Computed values

MoS2, 2D slab by RPBE → calculated direct band gap 1.595 eV
Ge3Si3N8 [C2, monoclinic], uniaxially strained by +3.6% along [100] by HSE06@PBE → calculated direct band gap 4.062 eV
InGa2N3 [P3m1, trigonal], +6.75% [11-20]/[0001] shear strain by PBEsol → calculated direct band gap 0.258 eV
Sc5InN6 [C2/m, monoclinic], (001) in-plane biaxial strain of -1.6% by PBE → calculated direct band gap 0.933 eV